First-principles data

r²SCAN+rVV10 predicts that benzotriazole adsorbed on amorphous SiO2 with 4.1 OH per nm² (coverage 0.69 per nm², intact) (remark: this method missed its lab check; one small patch, and a learned potential made the glass; the surface is metastable, as it has a lower form) has an adsorption energy (negative if bound) of -1.44 eV.
RPBE-D3//r²SCAN+rVV10 predicts that SiMe4 adsorbed on hydroxylated monoclinic HfO2(-111), with 2.3 terminal OH, 2.3 bridging OH and 2.3 H2O per nm² (molecular adsorption, coverage 0.76 nm⁻²) (remark: not checked against measurements) has an adsorption energy (negative if bound) of -0.50 eV.
RPBE-D3//r²SCAN+rVV10 predicts that AlEt3 adsorbed on Si(100)-(2×1), with one OH and one H on each dimer, and every OH on the same side of the row (coverage 0.85 per nm², intact) (remark: not checked against measurements; counts from the monomer, though the vapour can be largely dimers) has an adsorption energy (negative if bound) of -1.16 eV.
rev-vdW-DF2//r²SCAN+rVV10 gives ZrCl4 on fluorinated α-Al2O3(0001) with 15.3 bridging F/nm² (molecular adsorption, coverage 0.73 nm⁻²) (remark: not checked against measurements) an adsorption energy (negative if bound) of -0.30 eV.